DFT results

When CsErCdTe₃ (#63) is calculated with r2SCAN+rVV10, the highest principal lattice thermal conductivity (LTC) at room temperature from an r2SCAN phonon BTE calculation is 1.63 W m-1 K-1.
We ran r2SCAN on AgZn₂InTe₄ (#121) and found that its highest principal lattice thermal conductivity (LTC) at room temperature from an r2SCAN phonon BTE calculation is 3.87 W m-1 K-1 and its increase in κ_L from natural abundance to isotopically pure at room temperature in r2SCAN is 0.85 %.
We ran r2SCAN on Hg₃BeTe₄ (#121) (temperature: 300) and found that its highest principal lattice thermal conductivity (LTC) at room temperature from an r2SCAN phonon BTE calculation is 0.87 W m-1 K-1, its r2SCAN-BTE orientationally averaged lattice thermal conductivity at room temperature in the isotopically pure limit is 0.84 W m-1 K-1, its proportion of heat-carrying phonon scattering due to four-phonon interactions in an r2SCAN BTE calculation at room temperature is 32.5 %, its phonon mean free path at 50% cumulative lattice thermal conductivity at room temperature (BTE, r2SCAN) is 108.5 nm, its r2SCAN phonon thermal conductivity in the a direction at room temperature from Boltzmann transport theory is 0.87 W m-1 K-1 and its lattice thermal conductivity along the b axis at room temperature (BTE, r2SCAN) is 0.87 W m-1 K-1.
We ran r2SCAN on pyrochlore La2Hf2O7 (Fd-3m) and found that its highest principal lattice thermal conductivity (LTC) at room temperature from an r2SCAN phonon BTE calculation is 2.92 W m-1 K-1.
We ran r2SCAN+rVV10 on AgAlSeS (#9) and found that its highest principal lattice thermal conductivity (LTC) at room temperature from an r2SCAN phonon BTE calculation is 0.85 W m-1 K-1.
When RbMg₄P₃ (#166) is calculated with r2SCAN+rVV10, the highest principal lattice thermal conductivity (LTC) at room temperature from an r2SCAN phonon BTE calculation is 4.75 W m-1 K-1.
When CaMg₃SiN₄ (#88) is calculated with r2SCAN, the highest principal lattice thermal conductivity (LTC) at room temperature from an r2SCAN phonon BTE calculation is 4.94 W m-1 K-1.
When Li2MgSi (P-43m) is calculated with r2SCAN, the highest principal lattice thermal conductivity (LTC) at room temperature from an r2SCAN phonon BTE calculation is 3.50 W m-1 K-1.
When SmAgSe₂ (#113) is calculated with r2SCAN, the highest principal lattice thermal conductivity (LTC) at room temperature from an r2SCAN phonon BTE calculation is 1.24 W m-1 K-1.
When Cu₂CdGeTe₃Se (#8) is calculated with r2SCAN+rVV10, the highest principal lattice thermal conductivity (LTC) at room temperature from an r2SCAN phonon BTE calculation is 4.52 W m-1 K-1.
When AgCd₂AlS₄ (#121) is calculated with r2SCAN+rVV10, the highest principal lattice thermal conductivity (LTC) at room temperature from an r2SCAN phonon BTE calculation is 2.01 W m-1 K-1.
When Na3Zn2SbO6 (C2/m) is calculated with r2SCAN, the highest principal lattice thermal conductivity (LTC) at room temperature from an r2SCAN phonon BTE calculation is 5.72 W m-1 K-1.
We ran r2SCAN+rVV10 on KSnSb (#186) and found that its highest principal lattice thermal conductivity (LTC) at room temperature from an r2SCAN phonon BTE calculation is 2.79 W m-1 K-1.
When MgZn4Te5 (P3m1) is calculated with r2SCAN, the highest principal lattice thermal conductivity (LTC) at room temperature from an r2SCAN phonon BTE calculation is 11.75 W m-1 K-1.
When chalcopyrite LiGaTe₂ is calculated with r2SCAN+rVV10, the highest principal lattice thermal conductivity (LTC) at room temperature from an r2SCAN phonon BTE calculation is 7.26 W m-1 K-1.
When Ca₂GeO₄ (#74) is calculated with r2SCAN, the highest principal lattice thermal conductivity (LTC) at room temperature from an r2SCAN phonon BTE calculation is 9.11 W m-1 K-1 and the increase in κ_L from natural abundance to isotopically pure at room temperature in r2SCAN is 0.86 %.
When GaSb-I is calculated with r2SCAN+rVV10, the highest principal lattice thermal conductivity (LTC) at room temperature from an r2SCAN phonon BTE calculation is 37.15 W m-1 K-1.
When SrSc₂O₄ (#63) is calculated with r2SCAN, the highest principal lattice thermal conductivity (LTC) at room temperature from an r2SCAN phonon BTE calculation is 11.27 W m-1 K-1.
We ran r2SCAN on Na₈SnO₆ (#185) and found that its highest principal lattice thermal conductivity (LTC) at room temperature from an r2SCAN phonon BTE calculation is 3.16 W m-1 K-1.
We ran r2SCAN on LaTaN₃ (#14) and found that its highest principal lattice thermal conductivity (LTC) at room temperature from an r2SCAN phonon BTE calculation is 6.78 W m-1 K-1.
When TiGeO₄ (#109) (temperature: 300) is calculated with r2SCAN, the highest principal lattice thermal conductivity (LTC) at room temperature from an r2SCAN phonon BTE calculation is 7.81 W m-1 K-1, the r2SCAN-BTE orientationally averaged lattice thermal conductivity at room temperature in the isotopically pure limit is 7.60 W m-1 K-1, the proportion of heat-carrying phonon scattering due to four-phonon interactions in an r2SCAN BTE calculation at room temperature is 12.1 %, the phonon mean free path at 50% cumulative lattice thermal conductivity at room temperature (BTE, r2SCAN) is 8.5 nm, the r2SCAN phonon thermal conductivity in the a direction at room temperature from Boltzmann transport theory is 7.81 W m-1 K-1 and the lattice thermal conductivity along the b axis at room temperature (BTE, r2SCAN) is 7.81 W m-1 K-1.
We ran r2SCAN on Cd₂ZnS₃ (#44) and found that its highest principal lattice thermal conductivity (LTC) at room temperature from an r2SCAN phonon BTE calculation is 10.99 W m-1 K-1.
We ran r2SCAN on SrSc₂S₄ (#62) and found that its highest principal lattice thermal conductivity (LTC) at room temperature from an r2SCAN phonon BTE calculation is 5.90 W m-1 K-1 and its increase in κ_L from natural abundance to isotopically pure at room temperature in r2SCAN is 0.72 %.
We ran r2SCAN+rVV10 on Ba₂ThS₄ (#55) and found that its highest principal lattice thermal conductivity (LTC) at room temperature from an r2SCAN phonon BTE calculation is 5.01 W m-1 K-1.
When BaCu2SnSe4 (Ama2) is calculated with r2SCAN+rVV10, the highest principal lattice thermal conductivity (LTC) at room temperature from an r2SCAN phonon BTE calculation is 1.54 W m-1 K-1.
We ran r2SCAN on Dy₂MgTiO₆ (#14) and found that its highest principal lattice thermal conductivity (LTC) at room temperature from an r2SCAN phonon BTE calculation is 5.43 W m-1 K-1.
When BaCu₂SnS₄ (#152) is calculated with r2SCAN+rVV10, the highest principal lattice thermal conductivity (LTC) at room temperature from an r2SCAN phonon BTE calculation is 2.12 W m-1 K-1.
When SrZr(BO₃)₂ (#148) is calculated with r2SCAN, the highest principal lattice thermal conductivity (LTC) at room temperature from an r2SCAN phonon BTE calculation is 5.24 W m-1 K-1.
We ran r2SCAN+rVV10 on CuGa3As2Se2 (P-4m2) and found that its highest principal lattice thermal conductivity (LTC) at room temperature from an r2SCAN phonon BTE calculation is 13.01 W m-1 K-1.
We ran r2SCAN on Ca₂ScSbO₆ (#14) and found that its highest principal lattice thermal conductivity (LTC) at room temperature from an r2SCAN phonon BTE calculation is 7.39 W m-1 K-1.
We ran r2SCAN+rVV10 on SrCaMgAs₂ (#36) and found that its highest principal lattice thermal conductivity (LTC) at room temperature from an r2SCAN phonon BTE calculation is 3.63 W m-1 K-1.
When MgCdZn₂Te₄ (#121) is calculated with r2SCAN, the highest principal lattice thermal conductivity (LTC) at room temperature from an r2SCAN phonon BTE calculation is 6.64 W m-1 K-1.